Task: estimate the PET-OMat-S (machine-learned potential) result for Hf2MnIn (space group P4/mmm).
Answer: shear modulus (Hill average) 38.60 GPa, Young's modulus (Hill average) 103.6 GPa, elastic constant C11 215.1 GPa, elastic constant C12 51.78 GPa, elastic constant C13 94.41 GPa and elastic constant C33 109.1 GPa

Task: estimate the PET-OMAD-S (machine-learned potential) result for Au3AgIn3Sb2 (space group I-4m2).
Answer: shear modulus (Hill average) 7.09 GPa, Young's modulus (Hill average) 20.63 GPa, elastic constant C11 87.38 GPa, elastic constant C12 72.59 GPa, elastic constant C13 70.16 GPa and elastic constant C33 90.17 GPa

Q: What does PET-OMat-S (machine-learned potential) give for LuGa3 (space group I4/mmm)?
A: The shear modulus (Hill average) is 27.33 GPa, the Young's modulus (Hill average) is 72.10 GPa, the elastic constant C11 is 102.9 GPa, the elastic constant C12 is 46.21 GPa, the elastic constant C13 is 45.16 GPa and the elastic constant C33 is 120.2 GPa.

Task: estimate the DFT-r2SCAN result for Sc2MnCuC (space group P4/mmm) (remark: not the ground state; doubtful).
Answer: shear modulus (Hill average) 73.45 GPa, Young's modulus (Hill average) 178.8 GPa, elastic constant C11 243.1 GPa, elastic constant C12 29.36 GPa, elastic constant C13 43.82 GPa and elastic constant C33 228.1 GPa

Task: estimate the PET-OMat-S (machine-learned potential) result for GaCu2Ag (space group P4/mmm).
Answer: shear modulus (Hill average) 27.20 GPa, Young's modulus (Hill average) 75.29 GPa, elastic constant C11 153.1 GPa, elastic constant C12 65.05 GPa, elastic constant C13 105.8 GPa and elastic constant C33 114.8 GPa

Task: estimate the BEEF-vdW result for SnSb4Se7 (space group P-3m1).
Answer: shear modulus (Hill average) 11.47 GPa, Young's modulus (Hill average) 27.83 GPa, elastic constant C11 67.95 GPa, elastic constant C12 18.08 GPa and elastic constant C13 5.82 GPa

Task: estimate the DFT-r2SCAN result for Cd2HfZrN4 (space group P2/m).
Answer: shear modulus (Hill average) 71.81 GPa, Young's modulus (Hill average) 191.4 GPa, Poisson's ratio (Hill average) 0.333, longitudinal speed of sound in a polycrystal 5.660 km/s and transverse speed of sound in a polycrystal 2.833 km/s

Task: estimate the rVV10 result for C6H6N2OTe2 (space group P21).
Answer: shear modulus (Hill average) 4.77 GPa, Young's modulus (Hill average) 13.07 GPa and Poisson's ratio (Hill average) 0.370